Computed values

- 4H-carborundum, Mn on the C site, 4H, C(k) site, charge state +2, 3 unpaired electrons, off-center Mn resembling an interstitial-vacancy pair, free-carrier scattering neglected, defect concentration 1×10²⁰ cm⁻³, directionally averaged: HSE06 (partly with r2SCAN force constants) + T-matrix and Boltzmann transport (remark: the same calculation in r2SCAN missed its lab check on dopants that give free carriers; the defect's scattering is probably a little low; leaves out scattering by the defect's spin or reorientation; from a small supercell, whose images affect the defect strongly) lattice thermal conductivity suppression (1 − κL/κL,0) at 300 K 68 %, defect-induced thermal resistivity at 300 K 4.5 m K/kW